DFT results

According to GGA-PBEsol, ZnGeAl (space group P4mm) has a mean atomic volume of 17 Å³/atom.